Simulation summary

r2SCAN+U and HSE06 gives InMoO4 (P2_1/c) a strongest infrared line of 464 cm-1, a strongest infrared line's intensity of 1104 km/mol, a total infrared intensity of 7857 km/mol and a highest polar longitudinal frequency of 815 cm-1.
r2SCAN gives IrAsS (Pca2_1) a strongest infrared line of 288 cm-1, a strongest infrared line's intensity of 122 km/mol, a total infrared intensity of 549 km/mol and a highest polar longitudinal frequency of 397 cm-1.